Simulation summary

SrC6 (P63/mmc); r²SCAN; volume: 11.4 Å³ per atom
orthorhombic Bi₂ThO₄F₂ (#63); HSE06; volume: 15.1 Å³ per atom
CdI2-type palladium ditelluride; G0W0@r²SCAN; lifetime of electrons at 2 eV by G0W0: 4.0 fs; inelastic mean free path of electrons at 2 eV by G0W0: 2.4 nm; inelastic mean free path of electrons at 5 eV by G0W0: 2.4 nm; lifetime of holes at 2 eV by G0W0: 8.6 fs; inelastic mean free path of holes at 2 eV by G0W0: 6.1 nm
TmHO (Pnma); r²SCAN; density: 8.79 g/cm³; energy above competing phases: 5 meV/atom
Sr7CaIr2O12 (R32); r²SCAN; density: 6.38 g/cm³; energy above competing phases: 2 meV/atom; cohesive energy: 5.40 eV/atom
trigonal YWMoO₆ (#149); r²SCAN; formation energy: -2.62 eV per atom
Ruddlesden-Popper dibarium stannate, temperature: 300; Boltzmann equation in r²SCAN+rVV10; mean lattice thermal conductivity at 300 K by the Boltzmann equation in r2SCAN: 6.62 W/(m K); lattice thermal conductivity in r2SCAN with dispersion forces at 300 K in the worst direction: 5.41 W/(m K); ratio of the lattice thermal conductivity in r2SCAN with dispersion forces at 300 K in the best direction to that in the worst: 1.3; mean width of the phonons, as a share of their frequency, in r2SCAN with dispersion forces at 300 K: 2.3 %; share of the lattice thermal conductivity that is tunnelling between modes at 300 K by the Boltzmann equation in r2SCAN: 3.14 %
orthorhombic NaGa₂(N₃)N₂ (#36); HSE06, on the structure from r²SCAN; electronic permittivity in HSE06: 3.65